DFT results

At the BEEF-vdW level, monoclinic WHfTe2S2 (Cm) shows a density of states within about 0.4 eV of the Fermi level of 0.570 states/eV per atom. According to DFT (r2SCAN), the (110) face of orthorhombic UAu2Al2 (Cmme) (film thickness 4.3 Å) (remark: not the ground state; doubtful: it includes the strain energy of another functional's geometry) has a surface energy of 1.30 J/m2. According to rev-vdW-DF2, a sheet of VOF2 (Imm2) (3 layers) has a theoretical band gap of 0.55 eV. At the DFT (PBEsol) level, SrMg2Sb2O8 (P-3) shows an energy of formation of -2.02 eV/atom. According to MACE-MPA-0 (machine-learned potential), the (010) face of monoclinic SrTeO4 (strontium tellurate) (P2/c) (film thickness 12.1 Å) has a surface energy of 0.51 J/m2. According to hybrid DFT (HSE06), monoclinic Lu4PdAuCu2 (Pm) has a density of states within about 0.4 eV of the Fermi level of 0.527 states/eV per atom and an energy of mixing from Lu2AuCu and Lu2PdCu in the Pmc21 structure of 1.312 meV/atom. According to DFT (r2SCAN), orthorhombic Hf2Zr3TiIn2 (Fmmm) has a theoretical band gap of 0.00 eV. According to hybrid DFT (HSE06), a (110) film of Fe4CoAl (thickness ≈ 8 Å) (remark: doubtful: the cells may be in different spin or electronic states, so their differences needn't come from the stated change) has a density of states within about 0.2 eV of the Fermi level of 0.333 states/eV per atom and a spin polarisation near the Fermi level of -28.75 %. At the PBEsol+DMFT level, a neutral As vacancy (site 2 of 3) in Sr2Cu3NiAs4 (P-4m2) (30-atom cell) shows a largest lasting moment of a d shell in the paramagnet of 0.231 μB and a largest instantaneous moment of a d shell of 0.989 μB. At the DFT (PBEsol) level, the (110) face of monoclinic Y3CoTe (P21/m) (film thickness 3.5 Å) shows a work function of 2.80 eV. At the hybrid DFT (HSE06) level, orthorhombic TaNb3W5 (Imm2) shows a volume of 16.6 Å³/atom. According to DFT (r2SCAN), a neutral H interstitial in SrPd4Bi2 (I4/mcm) (28-atom cell, from the pure elements) has a defect formation energy of 0.47 eV. At the AM05 level, substitutional chlorine on the phosphorus site in tetragonal SrPdP (I41md) (1 out of 10) shows a density of states within about 0.4 eV of the Fermi level of 0.425 states/eV per atom. According to DFT (r2SCAN), monoclinic NiCu3 (C2/m) has a lattice constant a of 5.049 Å, a lattice constant b of 5.049 Å and a lattice constant c of 7.422 Å. According to DFT (PBEsol), the (110) face of tetragonal Al2AsBi (I-42d) (film thickness 6.4 Å) has a surface energy of 0.63 J/m2. According to HISS, the (11-20) face of trigonal InMnGaF6 (P312) (film thickness 10.9 Å) has a theoretical band gap of 5.13 eV. According to hybrid DFT (HSE06), tetragonal MgIn2SnAs4 (I-42m) has a theoretical widest gap near the Fermi level of 0.851 eV and a theoretical gap between filled and empty levels of 0.851 eV. According to SevenNet-l3i5 (machine-learned potential), substitutional ruthenium on the vanadium site in L10 VRh (1 out of 16) has a substitution energy of -0.01 eV. According to r2SCAN+D3(BJ), the (010) surface of InAl4P2As3 (Cm) (6.0 Å film) has a theoretical smallest direct gap of 0.941 eV. At the hybrid DFT (HSE06) level, the (100) face of orthorhombic HfTi2C (Cmmm) (film thickness 9.2 Å) (remark: doubtful: it includes the strain energy of another functional's geometry) shows a surface energy of 1.93 J/m2. At the DFT (PBEsol) level, trigonal Sn2GeSi9 (P3m1) shows a density of states within about 0.4 eV of the Fermi level of 0.121 states/eV per atom. At the DFT (PBEsol) level, the (101) face of tetragonal Ta3Al2 (P4/mbm) (film thickness 10.8 Å) shows a work function of 3.95 eV. At the DFT (PBEsol) level, the (001) surface of VCr3 (Cmcm) (4.0 Å film) shows a work function of 4.70 eV. At the HISS level, the (100) face of tetragonal Nb2TiMoC4 (I-4m2) (film thickness 6.6 Å) (remark: doubtful: it includes the strain energy of another functional's geometry) shows a surface energy of 1.64 J/m2. According to hybrid DFT (HSE06), substitutional boron on the carbon site in tetragonal Ti6C2O (P42/mnm) (dopant: B, 12.5%) has a density of states within about 0.4 eV of the Fermi level of 0.394 states/eV per atom. According to BLYP, neutral indium on the tellurium site (next to 1 Ga and 5 In) in tetragonal In5Ga3Te8 (I4/mmm) (32-atom host supercell) has a density of states within about 0.4 eV of the Fermi level of 0.418 states/eV per atom. At the hybrid DFT (HSE06) level, the (110) face of tetragonal Sr3CaZn2 (P4/mmm) (film thickness 10.9 Å) shows a density of states within about 0.2 eV of the Fermi level of 0.791 states/eV per atom. At the PET-MAD-S 1.6 (machine-learned potential) level, the (110) surface of Sr2Zn3 (Cmce) (5.0 Å film) shows a surface energy of 0.55 J/m2. At the r2SCAN+D3(BJ) level, ZnPS3 (R-3) shows a theoretical smallest direct gap of 2.921 eV. According to HSE06+D3, a sheet of monoclinic HfZrTiS6 (Cm) (1L nanosheet) has a theoretical smallest direct gap of 1.545 eV. According to r2SCAN+rVV10, TiGeO4 (P21/c) has a theoretical band gap of 1.94 eV. At the DFT (r2SCAN) level, rhombohedral BaRhCu2 (R-3m) shows a density of states within about 0.2 eV of the Fermi level of 0.488 states/eV per atom and a mean Fermi velocity of 4.996 10⁵ m/s.